trigonal Y3PSe2 in No. 164 (with the lattice vectors of Y3PS2) was studied in DFT-LDA, where its electronic density of states near the Fermi level (within about 0.2 eV) equals 0.386 states/eV per atom.
Within r2SCAN meta-GGA, cubic AlFeMnW in No. 216 (+2% equibiaxial strain in (001), other strain components zero) (remark: without LO-TO splitting) is found to have a highest Γ-point phonon frequency of 349 1/cm.
Within DFT (PBEsol), W2CoRh in Pmm2 is found to have a resistivity ρ at 300 K of 14 micro-ohm cm.
Ba4SrAu2S7O in Cm (+1.5% biaxial strain in the (100) plane) was studied in BLYP, where its calculated smallest valence-to-conduction band gap at the same k-point equals 0.371 eV.